- hydroxylated (0001) surface of wurtzite ZnO with 5.6 bridging OH groups per nm², O atom (in C2H7O3Sn; bonded to C and Sn, and to Zn of the surface) of the adsorbed product of the step O-Sn(OMe)3* + H2O → O-Sn(OH)(OMe)2* + MeOH (earlier: Sn(OMe)4 monomer binds at O-H and loses OMe as MeOH), coverage 0.92 per nm²: r2SCAN ΔSCF on r2SCAN+rVV10 geometries (remark: its lab check passed, but had no case like this; the slab has an unscreened polarization field; the product may have lower forms) relaxation contribution to the O 1s chemical shift with respect to the substrate peak 0.94 eV
- Al2O3-covered Si(001), O atom (bonded to 3 Al at 1.82 to 2.15 Å; 4.8 Å from the defect's centre; 6.5 Å into the amorphous Al2O3 from the interface) at an O vacancy (charge 0; 3.8 Å into the amorphous Al2O3 from the interface) in a stack: PBEsol ΔSCF on HSE06 geometries (remark: atoms' shifts narrowly missed their lab check; one small model of the interface; includes a wider rearrangement of the stack) final-state term of ΔEB(O 1s) relative to the same atom in the defect-free model -0.21 eV